DFT results

Cu2InGaSe3S [Cm] by r²SCAN → highest zone-centre vibration of the computed cell 320.1 cm⁻¹, energy of mixing from Cu2InGaS4 and Cu2InGaSe4 in the I-42m structure 3.019 meV/atom
HfTiO4 [Pmc21, no. 26] by SCAN0 → computed smallest direct gap 5.789 eV